Simulation summary

RuNiPtAl$_{3}$ (space group No. 12) by GGA-PBEsol => formation energy from the elements -0.8 eV per atom
HfGe2 (space group Cmcm), neutral H interstitial, 30-atom cell, Ge-rich by r²SCAN (remark: doubtful: it includes the strain energy of another functional's geometry) => defect formation enthalpy ΔH$_{f}$ 1.3 eV